DFT-HSE06 gives Si-site Na (NaSi) in zircon-type ZrSiO₄ (remark: this charge state isn't settled) a distance from the Na atom to its nearest neighbour, O (charge +3) of 2.16 Å, a displacement of the Na atom from the lattice site (charge +3) of 1.70 Å, a distance from the Na atom to its nearest neighbour, O (charge +2) of 2.00 Å, a displacement of the Na atom from the lattice site (charge +2) of 1.78 Å, a distance from the Na atom to its nearest neighbour, O (charge +1) of 1.99 Å and a displacement of the Na atom from the lattice site (charge +1) of 1.65 Å.